r2SCAN gives the (130) surface plane of tetragonal ordered Mg$_{0.8}$Hg$_{0.2}$S [I4/m, tetragonal] an E$_{vac}$ − E$_{VBM}$ of 5.31 eV.